First-principles data

Task: estimate the r2SCAN meta-GGA result for Na3LiPd2Hg2 in I-42d.
Answer: enthalpy of formation -0.24 eV atom⁻¹

Task: estimate the HSEsol result for Cl4 Cs1 Hg1 Li1 in I-4, tetragonal.
Answer: enthalpy of formation -1.50 eV atom⁻¹